Simulation summary

* Mg2Zn2NiO5 [No. 166]: r2SCAN+U density 5.59 g/cc, decomposition energy (negative if stable) 53 meV/atom
* AgInS2 [No. 160]: DFT (r2SCAN) density 5.43 g/cc, decomposition energy (negative if stable) 60 meV/atom, E_coh 3.30 eV per atom; vs lab value: AgInS2 (chalcopyrite, I-42d): density = 4.97 g/cm³
* Zn3NiTe5 [No. 143]: r2SCAN+rVV10 density 6.19 g/cc, decomposition energy (negative if stable) 39 meV/atom, E_coh 2.90 eV per atom, D(EF) 0.21 per eV per atom
* Ca2Gd2O5 [No. 63]: DFT (r2SCAN) density 6.00 g/cc, decomposition energy (negative if stable) 68 meV/atom, E_coh 6.37 eV per atom
* In2BiSb [No. 10]: r2SCAN+rVV10 density 6.35 g/cc, E_coh 2.68 eV per atom, D(EF) 0.042 per eV per atom
* TiO(CO3) [No. 74]: r2SCAN+rVV10 density 2.91 g/cc, decomposition energy (negative if stable) 53 meV/atom, E_coh 6.33 eV per atom
* SrV3NSe4 [No. 10]: DFT (r2SCAN) density 5.03 g/cc, decomposition energy (negative if stable) 125 meV/atom, E_coh 4.67 eV per atom, D(EF) 0.09 per eV per atom
* PbCu2O4 [No. 88]: DFT (r2SCAN) density 8.65 g/cc, decomposition energy (negative if stable) 4 meV/atom
* ZrNbSi2 [No. 14], no spin: DFT (r2SCAN) density 5.94 g/cc, E_coh 5.96 eV per atom, D(EF) 0.337 per eV per atom
* Li3Sc5W12Si16 [No. 1]: DFT-PBEsol density 8.86 g/cc, decomposition energy (negative if stable) 30 meV/atom, D(EF) 0.35 per eV per atom
* Mg4VO5 [I4/mmm]: r2SCAN+U density 3.99 g/cc, decomposition energy (negative if stable) 9 meV/atom
* NbMnAuSnSi [No. 11]: DFT (r2SCAN) density 9.08 g/cc, decomposition energy (negative if stable) 76 meV/atom, E_coh 4.54 eV per atom, D(EF) 0.40 per eV per atom
* MgSnSe [No. 166]: r2SCAN+rVV10 density 4.13 g/cc, decomposition energy (negative if stable) 256 meV/atom, E_coh 3.39 eV per atom, D(EF) 0.09 per eV per atom
* GaSe [No. 138]: r2SCAN+rVV10 density 5.37 g/cc, decomposition energy (negative if stable) 147 meV/atom, E_coh 3.39 eV per atom; vs lab value: GaSe (hexagonal, P63/mmc): density = 5.03 g/cm³
* Fe3Co4Sb [P4/mmm]: DFT (r2SCAN) density 8.71 g/cc, E_coh 4.51 eV per atom, D(EF) 0.36 per eV per atom
* Pd8Si [Pbcm]: DFT (r2SCAN) density 10.97 g/cc, decomposition energy (negative if stable) 18 meV/atom, E_coh 4.42 eV per atom, D(EF) 0.98 per eV per atom
* Y2C3 [No. 12]: DFT (r2SCAN) density 5.05 g/cc, E_coh 6.58 eV per atom, D(EF) 0.295 per eV per atom; vs lab value: Y2C3 (Pu2C3 type, I-43d): density = 5.09 g/cm³ (X-ray density; prepared at 70 kbar, 1300 C, X-ray diffraction)
* Cu2ZrO5 [No. 140]: DFT (r2SCAN) density 5.98 g/cc, decomposition energy (negative if stable) 327 meV/atom, E_coh 4.93 eV per atom, D(EF) 0.31 per eV per atom
* BiSnCl5 [No. 4]: r2SCAN+rVV10 density 4.27 g/cc, decomposition energy (negative if stable) 37 meV/atom, E_coh 2.98 eV per atom
* FeCo2Ga4 [No. 65]: DFT (r2SCAN) density 8.17 g/cc, decomposition energy (negative if stable) 57 meV/atom, E_coh 3.78 eV per atom, D(EF) 0.40 per eV per atom
* CrAuAl2 [No. 225]: DFT (r2SCAN) density 8.11 g/cc, decomposition energy (negative if stable) 204 meV/atom, E_coh 3.68 eV per atom, D(EF) 0.37 per eV per atom
* CuGaSi2 [No. 65]: DFT (r2SCAN) density 4.56 g/cc, decomposition energy (negative if stable) 52 meV/atom, E_coh 4.02 eV per atom, D(EF) 0.15 per eV per atom
* AlMoO3(PO4) [P21/c]: r2SCAN+rVV10 density 3.39 g/cc, decomposition energy (negative if stable) 86 meV/atom, E_coh 5.81 eV per atom
* TaBeB [No. 187]: DFT (r2SCAN) density 11.26 g/cc, decomposition energy (negative if stable) -82 meV/atom, E_coh 6.71 eV per atom, D(EF) 0.06 per eV per atom
* Na2Ti3N4 [No. 164]: DFT (r2SCAN) density 3.74 g/cc, decomposition energy (negative if stable) 46 meV/atom, E_coh 5.31 eV per atom, D(EF) 0.32 per eV per atom
* MgMn5Cr(PO4)6 [P1]: r2SCAN+U density 3.41 g/cc, decomposition energy (negative if stable) 47 meV/atom
* ZrTiO4 [Pca21]: DFT (r2SCAN) density 5.15 g/cc, decomposition energy (negative if stable) 8 meV/atom, E_coh 7.15 eV per atom; vs lab value: ZrTiO4 (orthorhombic, Pbcn): density = 5.06 g/cm³
* Cu2ZnO4 [I41/amd]: r2SCAN+U density 5.59 g/cc, decomposition energy (negative if stable) 75 meV/atom
* Ba2MgAlN3 [No. 2]: DFT (r2SCAN) density 5.06 g/cc, E_coh 4.39 eV per atom
* Zr4C3 [C2/m]: DFT (r2SCAN) density 6.34 g/cc, decomposition energy (negative if stable) 5 meV/atom, E_coh 7.44 eV per atom, D(EF) 0.33 per eV per atom
* Sc2InN2 [No. 160], no spin: DFT (r2SCAN) density 5.27 g/cc, E_coh 5.56 eV per atom, D(EF) 0.068 per eV per atom
* bornhardtite (Co3Se4): DFT (r2SCAN) density 6.58 g/cc, decomposition energy (negative if stable) -21 meV/atom, E_coh 3.81 eV per atom; vs lab value: density = 6.17 g/cm³ (bornhardtite)